{"formula": "LuNaO2", "sg": "R-3m, #166", "xc": "r²SCAN, on the structure from HSE06, of the electrons alone, at long wavelengths", "refractive index n (r2SCAN)": 1.848, "r²SCAN-calculated refractive index anisotropy Δn": 0.209}
{"formula": "SnNaTeI", "sg": "Pmm2, #25", "xc": "r²SCAN, on the structure from r²SCAN+rVV10, of the electrons alone, at long wavelengths", "refractive index n (r2SCAN)": 4.005, "r²SCAN-calculated refractive index anisotropy Δn": 2.277}
{"formula": "NaSbBr2F2", "sg": "P-1, #2", "xc": "r²SCAN, on the structure from r²SCAN, of the electrons alone, at long wavelengths", "refractive index n (r2SCAN)": 1.884, "r²SCAN-calculated refractive index anisotropy Δn": 0.416}
{"formula": "TiO4Se", "sg": "P21/c, #14", "xc": "r²SCAN, on the structure from HSE06, of the electrons alone, at long wavelengths", "refractive index n (r2SCAN)": 2.046, "r²SCAN-calculated refractive index anisotropy Δn": 0.179}